First-principles data

| Compound | Case | Functional | Remark | Result |
|---|---|---|---|---|
| dried a-SiO$_2$ with strained, exposed Si atoms and 1.4 free OH groups per nm² | C atom (bonded to 3 H and C; 0.9 Å above the adsorbate-free surface's top heavy atom) of intact adsorbed iPrOH, coverage 0.69 per nm² | r²SCAN on r²SCAN+rVV10 geometries | one small patch, and a learned potential made the glass; the surface is metastable, as it has a lower form; at best metastable, as a reacted form is lower | Bader atomic charge q(C) in the electronic ground state -0.06 e; atoms-in-molecules (AIM) charge on C with the core vacancy present and its charge counted -1.11 e; gain in QTAIM electron population of the adsorbate due to the core hole (exaggerates the charge transfer) 0.07 |
| non-crystalline HfO$_2$ carrying 6.7 OH per nm² of surface | C atom (bonded to 3 H and C) of intact adsorbed BuSH, coverage 0.84 per nm² | r²SCAN on r²SCAN+rVV10 geometries | one small patch, and a learned potential made the glass | Bader atomic charge q(C) in the electronic ground state -0.05 e; atoms-in-molecules (AIM) charge on C with the core vacancy present and its charge counted -1.12 e; gain in QTAIM electron population of the adsorbate due to the core hole (exaggerates the charge transfer) 0.06 |
| uncovered (0001) face of ruthenium | C atom (in C8H10O2Ru; bonded to O and Ru, and to 3 Ru of the surface; one of 2 alike) of the adsorbed product of the step Ru(dmbd)(CO)3 → Ru(dmbd)(CO)2* + CO* (dmbd = 2,3-dimethylbutadiene), coverage 0.99 per nm² | r²SCAN on r²SCAN+rVV10 geometries | the product may have lower forms | Bader atomic charge q(C) in the electronic ground state 0.50 e; atoms-in-molecules (AIM) charge on C with the core vacancy present and its charge counted -0.19 e; gain in QTAIM electron population of the adsorbate due to the core hole (exaggerates the charge transfer) 1.08; spread of initial-state C 1s binding-energy shifts over like sites (maximum minus minimum) 0.10 eV |
| uncovered (110) face of molybdenum | C atom (in C3H9Si; bonded to 3 H and Si) of reacted SiMe3Cl (split into C3H9Si (on Mo) and Cl (on Mo)), coverage 0.89 per nm² | r²SCAN on r²SCAN+rVV10 geometries | other products may be lower | Bader atomic charge q(C) in the electronic ground state -0.73 e; atoms-in-molecules (AIM) charge on C with the core vacancy present and its charge counted -1.40 e; gain in QTAIM electron population of the adsorbate due to the core hole (exaggerates the charge transfer) 0.58 |
| dimerized Si(100) (2×1) fully covered by OH/H pairs, one per dimer, with the OH groups in line along one side of the row | C atom (in a molecule with no bond to the surface; bonded to H and 2 C; one of 5 alike) of intact adsorbed aniline, coverage 0.85 per nm² | r²SCAN on r²SCAN+rVV10 geometries | - | Bader atomic charge q(C) in the electronic ground state -0.17 e; atoms-in-molecules (AIM) charge on C with the core vacancy present and its charge counted -1.26 e; gain in QTAIM electron population of the adsorbate due to the core hole (exaggerates the charge transfer) 0.07; spread of initial-state C 1s binding-energy shifts over like sites (maximum minus minimum) 0.23 eV |